First-principles data

Compound, Case, Functional, Remark, O 1s XPS binding energy shift (initial-state approximation) referenced to the mean of all O sites in the defect-free film [eV], Initial-state ΔBE(O 1s) vs. the same atom without the defect [eV]
amorphous 1:4:1 indium-gallium-zinc oxide, "O atom (bonded to 3 Ga; 2.59 Å from the defect) at interstitial H (charge -1; as a hydroxyl; nearest metals Ga at 2.4 Å, In at 2.7 Å, Ga at 3.0 Å, Ga at 3.3 Å and Ga at 3.4 Å)", r²SCAN, "not checked against measurements; a learned potential made the glass; metals trap two of the electrons, and in HSE06 such forms are almost never as stable as charge +1; includes a lasting rearrangement of the glass; without the cell's charged background, about 0.2 eV higher per unit of positive charge; with the core hole its sign may differ", -0.23, 0.12